DFT results

1. ZnO, zinc vacancy paired with a nitrogen-for-oxygen substitution, spin magnetic moments of 1 and 2 μB in charge states 0 and -1, respectively, metastable in charge state 0: DFT-HSE06 (remark: one charge is never the lowest (negative U); may be a broken-symmetry spin state; such values missed their lab check) luminescence band width at 0 K for capture of an electron by the defect with charge 0 0.44 eV
2. (100) face of silicon in the 2×1 reconstruction, with each dimer passivated by one NH2 and one H and NH2 confined to one side of the row, etch step (*Si)2(*SiH)Si(NH2) + HBr(g) → (*Si)2SiBr(NH2) + *SiH2 (HBr breaking the Si-Si dimer bond), supercell cross-section 1.18 nm²: HSE06-D3(BJ)//r²SCAN+rVV10 with a ωB97M-V cluster correction (remark: r2SCAN+rVV10 missed its lab check on barriers; a higher saddle may lie on the way; a proton is already shared or passed in the adsorbed state) activation energy from the adsorbed state 1.67 eV
3. Ni in Fm-3m, No. 225, open step edge parallel to [11-2] between (111) terraces, no reconstruction, monolayer-high, from the (465) vicinal surface with 12.2 Å wide terraces: RPBE on rescaled PBEsol geometries (remark: such dipoles came out smaller than the few measured ones) step-induced dipole moment μ per edge repeat (μ > 0 lowers the work function) 0.293 D
4. 8-formula-unit perovskite BaZrO3 cell containing 1 N and 1 F in place of O atoms, lowest-total-energy arrangement found, relaxed lattice and positions, Pmm2, c ≥ b ≥ a in pseudocubic axes: PBEsol on r²SCAN+rVV10 geometries (remark: not checked against measurements; its symmetry isn't settled) site-averaged aa component of the F Born effective charge tensor -1.31 e, bb component of the Born effective charge tensor averaged over F sites -1.32 e, mean cc component of the Born effective charge tensor of F -2.91 e
5. m-ZrO2 (space group P21/c) with substitutional Sc at 6.25% of cation sites and Cl at 3.12% of anion sites, zero stress, one Zr30Sc2O62Cl2 special quasirandom structure (SQS): DFT (LDA) tr(ε^S)/3 (static, relative) 19.9, lowest principal static κ at fixed strain 16.6, median principal value of the static relative permittivity tensor, constant strain 20.8, greatest principal value of the static relative permittivity tensor at zero strain change 22.4
6. InP, interstitial hydrogen atom paired with a magnesium-for-indium substitution, charge 0, C3v symmetry, local vibrational mode: the 8th highest of 8, 2-fold degenerate, in a phonon gap: DFT-r2SCAN (remark: its lab check passed, but had no case like this; the cell may be too small) harmonic vibrational wavenumber 195 cm^-1, harmonic vibrational frequency of the deuterated defect (H → D) 192 cm^-1, harmonic frequency with ²⁶Mg replacing ²⁴Mg at the defect's Mg site 194 cm^-1
7. a Si dangling bond (backed by three N) near the interface of Si3N4 on the polar faces of Al0.25Ga0.75N, 1.0 Å into the amorphous Si3N4 from interface 2, the N face, (000-1), of Al0.25Ga0.75N against Si3N4, total charge 0, reaction: Si-H + HCl → Si-Cl + H2: r²SCAN + transition-state theory with a kT/h prefactor (remark: one path at one site in one model; not checked against measurements) log10 of the ZPE-corrected forward rate constant in s⁻¹ at 125 °C 5.7, log10 of the ZPE-corrected forward rate constant in s⁻¹ at 400 °C 8.8, common logarithm of the zero-point-corrected back-reaction rate in s⁻¹ at 125 °C 4.6, common logarithm of the zero-point-corrected back-reaction rate in s⁻¹ at 400 °C 8.2
8. monoclinic Ga2O3, oxygen self-interstitial paired with a zirconium-for-gallium substitution, ground-state configuration in each charge state: DFT-HSE06 (remark: the pair may not be bound; the supercell may bias an open shell's anisotropy; not checked against measurements) dΔE_f/dε for (001) in-plane biaxial strain (positive in tension), q = +2, ε_F = 0 at the VBM -261 meV/%, linear coefficient of E_f(ε) for uniaxial stress in the [100] direction, ε > 0 in tension, charge state +2, ε_F at the VBM -23 meV/%
9. monoclinic ZrO2 in P21/c, No. 14, interstitial carbon atom, spin magnetic moments of 1 and 0 μB in charge states +3 and +2, respectively, metastable in charge state +2: HISS (remark: one charge is never the lowest (negative U); the host also self-traps holes; such values missed their lab check) emission bandwidth at 0 K for hole capture by a center of charge +2 0.74 eV
10. a-InGaZnO4 (low density, 4.75 g/cc), O atom (neighbours Ga at 1.86 Å (which has 4 O), Zn at 2.00 Å (3 O), Zn at 2.06 Å (4 O), In at 2.32 Å (6 O)), quenched, defect-free, sample ID 8, 1 eV broadening applied, energy calibrant: measured ZnO peak: r²SCAN with half a core hole (remark: not checked against measurements; a learned potential made the glass) O K-edge peak absorption cross section (single peak) 1.59 Mb
11. hexafluoroacetylacetone (enol) adsorbed on bare bixbyite In2O3(111), 0.56 intact molecules per nm²: r²SCAN+rVV10 d_min(O_ads-In_surf) 2.22 Å, d_min(C_ads-O_surf) 1.41 Å
12. t-phase Hf0.5Zr0.5O2 (space group P42/nmc) with 3.12 cation% Ca and 3.12 cation% W, zero stress, one Hf15Zr15CaWO64 special quasirandom structure (SQS): HSE06 on r²SCAN+rVV10 geometries (remark: not checked against measurements) highest occupied state relative to that of the ferroelectric Pca2_1 phase (anion alignment) -0.16 eV, conduction-band-minimum shift from the polar Pca21 phase's value, anion-aligned 0.25 eV
13. amorphous In-Zn oxide (In:Zn = 5:1), O atom (neighbours Zn at 2.02 Å (which has 4 O), In at 2.09 Å (6 O), In at 2.21 Å (6 O), In at 2.29 Å (6 O)), defect-free, quenched sample 6, 1 eV broadening, energy scale calibrated to ZnO's measured peak: r²SCAN with half a core hole (remark: not checked against measurements; a learned potential made the glass) O K-edge XANES peak height (absolute cross section, peak 1 of 2) 1.09 Mb, O K-edge XAS peak cross-section (peak 2 of 2) 1.07 Mb
14. SiC in P63mc, Mg on Si's site at the C core of the Frank partial of vacancy type, 4H polytype, Burgers vector 1/4[0001], line along ⟨11-20⟩, fault plane (0001), lowest core structure found, one defect per 12.3 Å of line: HSE06 on r²SCAN geometries (remark: not checked against measurements) lowest-formation-energy charge state in the dislocation core, E_F at midgap -1 e, equilibrium charge state q in the bulk for E_F = E_VBM + E_g/2 -2 e, +1/0 charge-state transition energy at the dislocation core, referenced to the bulk valence band edge 1.29 eV, 0/-1 charge-state transition energy at the dislocation core, referenced to the bulk valence band edge 1.56 eV, -1/-2 charge-state transition energy at the dislocation core, referenced to the bulk valence band edge 2.14 eV, Fermi level above the bulk VBM at which the defect in the bulk changes between charge states +1 and 0 0.32 eV
15. β-phase Si3N4 (0001) surface with areal densities of 6.0 NH2/nm² and 6.0 NH/nm², band of the skeletal bend at N bonded to two C and Hf (mixed with the skeletal bend at Hf bonded to five N; 3 modes per cell) at the reacting site after the step N-H* + Hf(NEtMe)4 → N-Hf(NEtMe)3* + HNEtMe, supercell cross-section 1.5 nm²: DFT-PBEsol (remark: not checked against measurements; the product may have lower forms; rough, from few k-points) total in-plane IR intensity per cell (both components added) 110 km/mol
16. SiH2I2* → SiH2I* + I* step on Ni-terminated δ-Ni2Si(100), indexed with b < a < c, at an Si precoverage of 13.4 nm⁻², cell cross-section 1.05 nm^2: RPBE//rev-vdW-DF2 (remark: the surface itself rearranges; the saddle is mainly another motion than the bond's breaking; the reactant is unbound in this method, so this means little) transition-state energy relative to the adsorbed reactant 0.35 eV